calcite-type titanium(III) borate (space group R-3c, rhombohedral); DFT (PBE); near-Fermi-level density of states (DOS, window half-width ≈ 0.2 eV) 0.620 states/eV per atom; spin polarisation in the vicinity of the Fermi level 100 %; maximum local spin moment 0.923 μ_B